DFT results

compound; symmetry; case; method; result
ZnCdS2; I-42d; mobile holes (h⁺); r2SCAN + spin-orbit coupling; "maximum PF/τ at 300 K 17 ×10¹⁰ W/(m K² s); maximum PF/τ at 600 K 47 ×10¹⁰ W/(m K² s); maximum PF/τ at 900 K 80 ×10¹⁰ W/(m K² s)"
Al2Pt3PdY2; P3m1; -; r2SCAN meta-GGA; "a-axis resistivity at 300 K 16 uOhm cm; ρ_c(300 K) 29 uOhm cm"
BaYAgTeSe2; Cmcm; -; HSE06 + spin-orbit coupling; thermoelectric power of the undoped crystal at 900 K 31 uV/K
Sr2YSbO6; R-3; -; r2SCAN meta-GGA; "Fröhlich coupling constant α for electrons 2.40; E_b (electron polaron) 136 meV; polaron mass for electrons 0.69 m0; dimensionless Fröhlich hole–phonon coupling constant 6.93; effective longitudinal optical phonon frequency 55 meV"